First-principles data

Compound & Theory & D(E) averaged from about 0.2 eV below to about 0.2 eV above E_F [states/eV per atom] & Average Fermi velocity [10⁵ m/s] \\
\hline
fcc copper & DFT (LDA) & 0.286 & 11.21 \\